Calculated properties

| formula | symmetry | system | functional | Bader charge on W in the most stable configuration [e] | W magnetic moment in the lowest-energy configuration [μB] | defect-induced volume change upon relaxation, lowest-energy state [Å3] | minimum W-Si distance in the ground state [Å] | minimum W-Pd distance in the ground state [Å] |
|---|---|---|---|---|---|---|---|---|
| hexagonal Pd<sub>2</sub>Si | P-62m | W<sub>i</sub> diffusion | r²SCAN | 0.54 | 0 | 21.0 | 2.47 | 2.82 |